First-principles data

[r2SCAN+U+rVV10 shifted to the HSE06 gap] Sr3Fe2O5Br2 [I4/mmm]: n(0) = 2.02, optical dielectric constant = 4.07, refractive index at a wavelength of 589 nm = 2.08, optical anisotropy Δn in the long-wavelength limit = 0.023, 589 nm birefringence = 0.033, Abbe number = 21
[r2SCAN shifted to the HSE06 gap] silver metagermanate (Ag2GeO3) [Cmc2_1, No. 36]: n(0) = 2.14, optical dielectric constant = 4.60, refractive index at a wavelength of 589 nm = 2.32, optical anisotropy Δn in the long-wavelength limit = 0.069, 589 nm birefringence = 0.158, direct absorption onset at α = 1 μm⁻¹ = 1.77 eV
[r2SCAN+rVV10 shifted to the HSE06 gap] K3Ce3ThSe8 [R-3m, No. 166]: n(0) = 2.07, optical dielectric constant = 4.28, refractive index at a wavelength of 589 nm = 2.14, optical anisotropy Δn in the long-wavelength limit = 0.138, 589 nm birefringence = 0.161, Abbe number = 22
[r2SCAN shifted to the HSE06 gap] K2Ce(NO3)6 [P2_1/c, No. 14]: n(0) = 1.77, optical dielectric constant = 3.12, refractive index at a wavelength of 589 nm = 1.84, optical anisotropy Δn in the long-wavelength limit = 0.045, 589 nm birefringence = 0.057, Abbe number = 10; vs measured: K2Ce(NO3)6 (phase not stated): refractive index = 1.717 (at 589 nm, greatest principal value)